Computed values

a mean-field microkinetic model on r²SCAN+rVV10//rev-vdW-DF2 (worse than guessing on published processes) gives thermal ALD of Ru on Ru(0001) using sequential pulses of Ru(DMBD)(CO)$_3$, CH$_3$CH$_2$I and H$_2$ (doses: 10 Pa for 2 s then 100 Pa for 10 s then 100 Pa for 10 s, with 5 s purges, dmbd: 2,3-dimethylbutadiene) (remark: this model missed its lab check; the model has no sink for the precursor's carbon, so any that stays limits growth; no growth of Ru, with solid C favoured; that may be false, as this functional puts deposition too far uphill; not yet steady) a net Ru growth per cycle (100 °C) of 0.0076 atoms/nm² and a net Ru growth per cycle (200 °C) of 0.11 atoms/nm².